First-principles data

PBEsol predicts that TiNbVBi [I4/mmm] (biaxial ε∥ = -1%, (100) plane) has a volume of 18 Å3/atom.

HSE06+D3 predicts that Sr2TeI2 [P-3m1] has a volume of 43 Å3/atom.

PBEsol predicts that BeCdZn2Te4 [Cm] has a volume of 28 Å3/atom.

HSE06 predicts that Zn3Si [Pmm2] has a volume of 16 Å3/atom.